The (10-10) surface of barium zincate (BaZnO₂) (P3₁21, #152) was studied in DFT (r2SCAN), where its surface energy γ equals 1.0 J m-2.